We ran LAK on r2SCAN geometries on an O atom (bonded to 2 In and 1 Ga; 3.07 Å from the defect) at interstitial H (charge +1; as a hydroxyl; nearest metals Ga at 2.2 Å, Ga at 2.4 Å, Ga at 2.7 Å, Ga at 2.7 Å and Ga at 2.8 Å) in amorphous indium gallium oxide with an atomic In:Ga ratio of 1:2 (remark: such values missed their lab check; a learned potential made the glass; includes a lasting rearrangement of the glass) and found that its oxygen-17 quadrupolar coupling C_Q is 4.89 MHz. When an O atom (bonded to 1 Ga and 3 Zn at 1.86 to 2.20 Å) in amorphous gallium zinc oxide with an atomic Ga:Zn ratio of 1:5 (defect-free, quenched sample 5) is calculated with r2SCAN with semicore states (remark: such values missed their lab check; a learned potential made the glass), the oxygen-17 quadrupolar coupling C_Q is -2.56 MHz. When an O atom (bonded to 2 Ga and 2 Zn at 1.89 to 2.09 Å) in amorphous gallium zinc oxide with an atomic Ga:Zn ratio of 1:1 (defect-free, quenched sample 4) is calculated with r2SCAN with semicore states (remark: such values missed their lab check; a learned potential made the glass), the oxygen-17 quadrupolar coupling C_Q is -2.58 MHz. We ran HSE06 on r2SCAN geometries on an O atom (bonded to 2 In, 1 Ga and 1 Zn; 3.13 Å from the defect) at interstitial H (charge +1; as a hydroxyl; nearest metals Ga at 2.4 Å, Ga at 2.5 Å, Ga at 3.2 Å, Ga at 3.2 Å and In at 3.5 Å) in amorphous multicomponent oxide with In, Ga and Zn cations in a mole ratio of 2:3:1 (remark: such values missed their lab check; a learned potential made the glass; includes a lasting rearrangement of the glass) and found that its oxygen-17 quadrupolar coupling C_Q is -3.25 MHz. We ran HSE06 on r2SCAN geometries on an O atom (bonded to 1 In and 2 Ga; to 3 In and 1 Ga without the defect; 1.88 Å from the defect) at an O vacancy (charge +2; the missing O was bonded to 2 In and 2 Ga; nearest metals Ga at 2.0 Å, Ga at 2.1 Å, In at 2.6 Å, In at 2.7 Å and In at 3.6 Å) in amorphous indium gallium oxide with an atomic In:Ga ratio of 3:1 (remark: such values missed their lab check; a learned potential made the glass) and found that its oxygen-17 quadrupolar coupling C_Q is 6.15 MHz. When an O atom (bonded to 2 In and 2 Ga at 1.88 to 2.35 Å) in a-InGaZnO₄ model prepared by cooling at 3 K/ps (defect-free, quenched sample 6) is calculated with r2SCAN with semicore states (remark: such values missed their lab check; a learned potential made the glass), the oxygen-17 quadrupolar coupling C_Q is 2.59 MHz. We ran r2SCAN with semicore states on an O atom (bonded to 3 In at 2.08 to 2.20 Å) in amorphous In-Zn oxide (In:Zn = 5:1) (defect-free, quenched sample 7) (remark: such values missed their lab check; a learned potential made the glass) and found that its oxygen-17 quadrupolar coupling C_Q is 3.34 MHz. When an O atom (bonded to 2 In and 1 Ga; 3.24 Å from the defect) at interstitial H (charge -1; as a hydroxyl; nearest metals Zn at 2.7 Å, Ga at 2.7 Å, Ga at 2.9 Å, In at 2.9 Å and Ga at 3.2 Å) in amorphous multicomponent oxide with In, Ga and Zn cations in a mole ratio of 1:3:2 is calculated with HSE06 on r2SCAN geometries (remark: such values missed their lab check; a learned potential made the glass; metals trap two of the electrons, and in HSE06 such forms are almost never as stable as charge +1), the oxygen-17 quadrupolar coupling C_Q is 5.85 MHz. When an O atom (bonded to 1 In and 3 Zn; 3.87 Å from the defect) at interstitial H (charge -1; as a hydroxyl; nearest metals Zn at 2.5 Å, In at 2.6 Å, Zn at 2.9 Å, In at 2.9 Å and Zn at 3.4 Å) in amorphous multicomponent oxide with In, Ga and Zn cations in a mole ratio of 1:1:4 is calculated with DFT (r2SCAN) (remark: such values missed their lab check; a learned potential made the glass; metals trap two of the electrons, and in HSE06 such forms are almost never as stable as charge +1; includes a lasting rearrangement of the glass), the oxygen-17 quadrupolar coupling C_Q is -3.15 MHz and the EFG asymmetry parameter η is 0.66. We ran DFT (r2SCAN) on an O atom (bonded to 2 In and 1 Ga; to 1 In and 2 Ga without the defect; 3.84 Å from the defect) at interstitial H (charge -1; as H on metal; nearest metals In at 1.7 Å, Ga at 2.3 Å, Ga at 2.7 Å, Ga at 2.9 Å and Ga at 3.0 Å) in amorphous indium gallium oxide with an atomic In:Ga ratio of 1:5 (remark: such values missed their lab check; a learned potential made the glass; usually not the lowest form at this charge; includes a lasting rearrangement of the glass) and found that its oxygen-17 quadrupolar coupling C_Q is 4.05 MHz and its EFG asymmetry parameter η is 0.29. When an O atom (bonded to 1 In, 1 Ga and 1 Zn at 1.85 to 2.27 Å) in amorphous In-Ga-Zn oxide (In:Ga:Zn = 1:2:1) (defect-free, quenched sample 6) is calculated with r2SCAN with semicore states (remark: such values missed their lab check; a learned potential made the glass), the oxygen-17 quadrupolar coupling C_Q is 5.33 MHz. We ran r2SCAN with semicore states on an O atom (bonded to 3 In and 2 Zn at 2.09 to 2.32 Å) in amorphous indium zinc oxide with an atomic In:Zn ratio of 1:1 (defect-free, quenched sample 6) (remark: such values missed their lab check; a learned potential made the glass) and found that its oxygen-17 quadrupolar coupling C_Q is 1.02 MHz. We ran DFT (r2SCAN) on an O atom (bonded to 3 Ga; 3.57 Å from the defect) at an O vacancy (charge 0; the missing O was bonded to 1 In, 1 Ga and 2 Zn; nearest metals Zn at 1.6 Å, Zn at 1.7 Å, In at 2.2 Å, Ga at 2.4 Å and Zn at 2.8 Å) in amorphous multicomponent oxide with In, Ga and Zn cations in a mole ratio of 1:3:6 (remark: such values missed their lab check; a learned potential made the glass) and found that its oxygen-17 quadrupolar coupling C_Q is 4.48 MHz and its EFG asymmetry parameter η is 0.75. When an O atom (bonded to 3 Ga; 3.34 Å from the defect) at an O vacancy (charge +2; the missing O was bonded to 2 Ga; nearest metals Ga at 2.5 Å, Ga at 2.9 Å, Ga at 3.2 Å, Ga at 3.4 Å and Ga at 3.6 Å) in amorphous Ga₂O₃ is calculated with LAK on r2SCAN geometries (remark: such values missed their lab check; a learned potential made the glass; includes a lasting rearrangement of the glass), the oxygen-17 quadrupolar coupling C_Q is 5.36 MHz. We ran LAK on r2SCAN geometries on an O atom (bonded to 1 Ga and 2 Zn; 3.15 Å from the defect) at an O vacancy with one H 3.9 Å away (charge -1; as H on metal; the missing O was bonded to 1 Ga and 3 Zn; the metals nearest to the vacant site are Zn at 1.5 Å, Zn at 1.6 Å, Zn at 1.8 Å, Zn at 2.0 Å and Zn at 3.3 Å) in amorphous gallium zinc oxide with an atomic Ga:Zn ratio of 1:2 (remark: such values missed their lab check; a learned potential made the glass; metals trap two of the electrons, and in HSE06 such forms are almost never as stable as charge +1; the sign means little, as η is near 1) and found that its oxygen-17 quadrupolar coupling C_Q is -4.02 MHz. When an O atom (bonded to 1 In and 2 Ga at 1.85 to 2.16 Å) in amorphous indium gallium oxide with an atomic In:Ga ratio of 1:1 (defect-free, quenched sample 8) is calculated with LAK on r2SCAN geometries (remark: such values missed their lab check; a learned potential made the glass; the sign means little, as η is near 1), the oxygen-17 quadrupolar coupling C_Q is -4.35 MHz.